First-principles data

## reaction TiCpCl3* → TiCpCl2* + Cl* on Si-terminated C54-TiSi2(111) precovered with 13.9 H per nm², 1.36 nm² cell
RPBE//rev-vdW-DF2 results
remark: the surface itself rearranges; may include a further rebuilding of the surface; the reactant is unbound in this method, so this means little
activation energy from the adsorbed reactant: 1.33 eV

## the gas-phase dissociation Zr(NMe2)4⁺ → Zr(NMe2)3 + NMe2⁺ (rearranged)
ωB97M-V//ωB97X-D3(BJ) results
remark: not checked against measurements
ΔE of dissociation at 0 K: 2.75 eV

## amorphous Si3N4 (NH2: 4.3 nm⁻², NH: 4.3 nm⁻²), N atom (in a molecule with no bond to the surface; bonded to 2 H and C; accepting an H bond from N, donating 2 H bonds to N) of intact adsorbed aniline, coverage 0.86 per nm²
HSE06 ΔSCF on r²SCAN+rVV10 geometries results
remark: its lab check passed, but had no case like this; one small patch, and a learned potential made the glass; the surface is metastable, as it has a lower form
N 1s core-level binding energy (CLBE, from the surface's pre-adsorption vacuum level, aligned to one measured peak): 402.84 eV
N 1s core-level shift with respect to the substrate line: 1.77 eV

## the gas-phase ion-pair formation e⁻ + Y(OH)(OEt)2 → Y(OH)(OEt)⁺ + OEt⁻ + e⁻
ωB97M-V//ωB97X-D3(BJ) results
remark: not checked against measurements
reaction threshold energy from thermochemistry at 0 K: 8.64 eV

## gas-phase dissociative electron capture by BCl2(CF3COCHCOCF3) yielding CF3COCHCOCF3⁻ and neutral BCl2, hfac: hexafluoroacetylacetonato
B2GP-PLYP-D3(BJ)//ωB97X-D3(BJ) results
remark: not checked against measurements
reaction threshold energy from thermochemistry at 0 K: 1.41 eV

## a-GeS2, reaction Ge-S + H2 → Ge-H + H-S of one molecule with one Ge-S bond, at one 2.26 Å bond picked as typical, with the attacked Ge bonded to 4 S, and the leaving S to 2 Ge at an angle of 82° to the bond
r²SCAN+rVV10 results
remark: barely checked against measurements; a learned potential made the glass; probably about 0.2 eV too low, to judge by coupled cluster on molecules
transition state energy E_TS (referenced to the free gas and pristine glass): 2.09 eV
activation barrier ΔE‡ referenced to the molecule's most stable precursor state at the bond: 1.87 eV

## t-Hf0.5Zr0.5O2:Tm (P42/nmc) with 12.5% Tm on the cation sublattice and 3.12% charge-compensating V_O on the O sublattice, stress-free, one quasi-random Hf14Zr14Tm4O62 cell
HSE06 on r²SCAN+rVV10 geometries results
remark: the same calculation in r2SCAN+rVV10 missed its lab check
energy referenced to the polar Pca21 structure: -11.3 meV per formula unit

## a-In-Ga-O (cation ratio In:Ga = 2:1), O atom (bonded to 2 In and 1 Ga at 1.86 to 2.13 Å), defect-free, quenched sample 4
LAK on r²SCAN geometries results
remark: such values missed their lab check; a learned potential made the glass
C_Q (e²qQ/h) of ¹⁷O: 4.95 MHz

## La-doped m-ZrO2 (P21/c), 12.5 cat% La, with 3.12% compensating O vacancies, clamped to the polar phase's (001) plane at -2% biaxial strain, in its own lowest orientation, one quasi-random Zr28La4O62 cell
r²SCAN+rVV10 results
mean bond distance of La to its bonded neighbours: 2.383 Å
mean bond distance of Zr to its bonded neighbours: 2.117 Å

## Zr(NEtMe)4 adsorbed on fluorinated bixbyite Y2O3(111), with 3.1 bridging F per nm², coverage 0.52 per nm², intact
RPBE-D3//r²SCAN+rVV10 results
remark: not checked against measurements
adsorbate binding energy E_b (more negative = stronger binding): -1.86 eV

## SrTiO3 (space group Pm-3m), (110) surface, cubic perovskite structure, 16.6 Å slab, relaxed in the 1×1 cell, a cut that shares one atomic plane's atoms between the two sides, with O outermost on both sides, for the O atom 2.27 Å below the outermost atom
r²SCAN results
remark: in r2SCAN the structure is unstable, or nearly so, even before it's strained; may depend on the slab's thickness
out-of-plane displacement Δz from the bulk site (positive outward): 0.16 Å
displacement parallel to the surface from the ideal bulk site: 0.25 Å
Bader charge: -1.32 e
closest O-Ti contact: 1.87 Å

## single Ti atom adsorbed on Al(111) at a biaxial strain of −3%
r²SCAN+rVV10 results
remark: functionals disagree on its spin
nearest-neighbor Al distance at the saddle point of the minimum-barrier hop: 2.43 Å
vertical distance above the clean surface's outermost atom at the saddle of the minimum-barrier hop: 1.86 Å
magnitude of the adatom's Hirshfeld magnetic moment (spin only) at the easiest hop's transition state: 1.82 μB